Compound  Space group  Case  Method  Mean nearest-neighbor separation [Å]  Distance between the top and bottom atomic planes of the slab [Å]  Minimum interatomic distance [Å]
CoPdGe2Si2  R3m  (11-20) surface, 7.9 Å film  DFT-r2SCAN  2.370  6.389  2.277
Pb₂CdSeTe₂ (110)  C2/m, monoclinic  d_slab = 8.3 Å  DFT-HSE06  2.809  7.159  2.676